When cubic TiC(100) grown on tetragonal TiH2(112) is calculated with r2SCAN+rVV10, the work of interfacial separation is 3.01 J m-2, the shortest nearest-neighbor distance across the interface is 2.06 Å and the work function of TiC minus that of TiH2 is 1.24 eV.
We ran r2SCAN+rVV10 on rhombohedral Y2C(0001) grown on hexagonal V2AlC(0001) and found that its work of interfacial separation is 3.06 J m-2, its shortest nearest-neighbor distance across the interface is 2.97 Å and its work function of Y2C minus that of V2AlC is -0.908 eV.
When the (110) surface of Zr6Al2O (Fm-3m) is calculated with DFT-r2SCAN, the surface energy σ is 1.89 J m-2.
We ran r2SCAN+rVV10 with HSE06 band edges on a bilayer with MoO3 on top of HfSeS (remark: unreliable, as it has next to no gap) and found that its barrier height for electrons going from HfSeS to MoO3 is -0.858 eV.
We ran r2SCAN+rVV10 with HSE06 band edges on monoclinic HfTe3(001) on a tetragonal WO3(001) substrate (remark: this method failed a lab check: a barrier's change between two metals on one substrate) and found that its n-SBH is -0.123 eV and its p-SBH is 1.79 eV.
When hexagonal Co(0001) grown on cubic CdF2(111), lattice match 2 is calculated with r2SCAN+rVV10, the shortest nearest-neighbor distance across the interface is 2.06 Å and the interface dipole (ID) is -0.0748 eV.
We ran r2SCAN+rVV10 with HSE06 band edges on Fm-3m RbI(110) on R-3m RbTmO2(10-14) (remark: 4f levels left out) and found that its barrier height for holes going from RbI to RbTmO2 is -0.618 eV and its barrier height for electrons going from RbTmO2 to RbI is -1.13 eV.
We ran r2SCAN+rVV10 on a film of Co(0001) on ScPO4(100) and found that its interface distance d_int is 2.02 Å.
We ran r2SCAN+rVV10 with HSE06 band edges on a bilayer with PtSeS on top of WS2 and found that its barrier height for electrons going from WS2 to PtSeS is -0.771 eV.
We ran r2SCAN+rVV10 with HSE06 band edges on monolayer MoS2 on W(100) (remark: the sheet didn't stay whole; this method failed a lab check: a barrier's change between two contacts, against spectra) and found that its n-SBH is 0.781 eV and its p-SBH is 1.30 eV.
When cubic Pt(111) grown on cubic PdGa(100), lattice match 3 is calculated with r2SCAN+rVV10, the work of interfacial separation is 3.42 J m-2, the shortest nearest-neighbor distance across the interface is 2.40 Å and the work function of Pt minus that of PdGa is 1.25 eV.
When Fm-3m LiCl(100) on I-42d CuGaS2(101), fit 2 is calculated with r2SCAN+rVV10, the work of interfacial separation is 0.206 J m-2, the shortest nearest-neighbor distance across the interface is 2.44 Å and the interface dipole (ID) is -0.847 eV.
When the (01-11) surface of CsK2YNb2O8 (P-3m1) is calculated with DFT-r2SCAN, the surface energy σ is 0.51 J m-2.
We ran r2SCAN+rVV10 with HSE06 band edges on tetragonal Pb2ZrTiO6(110) [perovskite (100)] with a tetragonal Ga2AsP(100) [zincblende (110)] overlayer and found that its barrier height for holes going from Ga2AsP to Pb2ZrTiO6 is 1.86 eV.
We ran r2SCAN+rVV10 with HSE06 band edges on Fm-3m NaCl(110) on Immm Na2PtO2(001) and found that its barrier height for holes going from NaCl to Na2PtO2 is -3.47 eV and its barrier height for electrons going from Na2PtO2 to NaCl is 0.0282 eV.
When the (0001) surface of Zn2Cr7Se3S6 (P-31m) is calculated with DFT-r2SCAN, the work function is 4.53 eV.